The (110) surface of AgNiPt4 [P4/mmm, #123] (7.8 Å thin film) was studied in HSE06 (remark: doubtful: it includes the strain energy of another functional's geometry), where its specific surface energy equals 1.7 J m⁻².
Within MACE-MPA-0 (machine-learned potential), the (110) surface of Ga2SiS [I-42d, #122] (9.8 Å thin film) is found to have a specific surface energy of 0.6 J m⁻².
The (110) surface of La2Si2O7 [C2/m] (11.4 Å film) was studied in HSE06, where its specific surface energy equals 0.8 J m⁻².
The (11-20) surface of Ga2Cu2ScMg [P-3m1, #164] (6.4 Å thin film) was studied in PET-OMat-S (machine-learned potential), where its specific surface energy equals 1.3 J m⁻².
The (11-20) surface of AlGaBa [P-6m2, #187] (17.7 Å thin film) was studied in HSE06 (remark: doubtful: it includes the strain energy of another functional's geometry), where its specific surface energy equals 0.9 J m⁻².
The (100) surface of GaNi2La2 [P4/mbm, #127] (10.8 Å thin film) was studied in r²SCAN, where its specific surface energy equals 1.1 J m⁻².
Within r2SCAN+SOC, the (001) surface of BaCaPt [P4/nmm] (16.1 Å film) is found to have a specific surface energy of 0.3 J m⁻².
Within LDA, the (010) surface of NiAgCu2Al6 [Cm] (8.2 Å film) (remark: doubtful: it includes the strain energy of another functional's geometry) is found to have a specific surface energy of 1.5 J m⁻².
Within r²SCAN, the (010) surface of Ge2Si2C [Cm, #8] (5.4 Å thin film) is found to have a specific surface energy of 1.4 J m⁻².
Within r²SCAN, the (110) surface of Au2BaSi [I4_1/amd, #141] (9.4 Å thin film) is found to have a specific surface energy of 0.5 J m⁻².
The (110) surface of W5Mo [C2/m] (6.0 Å film) was studied in r2SCAN+SOC (remark: doubtful: it includes the strain energy of another functional's geometry), where its specific surface energy equals 4.1 J m⁻².
Within PET-OMat-S (machine-learned potential), the (100) surface of FeIr2Rh [I-4m2] (5.6 Å film) is found to have a specific surface energy of 2.7 J m⁻².